Simulation summary

Crystal	Space group	System	Functional	Calculated smallest direct gap [eV]
PbSi3C4	P3m1, No. 156	ε = +1.5% along [11-20], all other strain components zero	GW (G0W0 from PBEsol)	1.767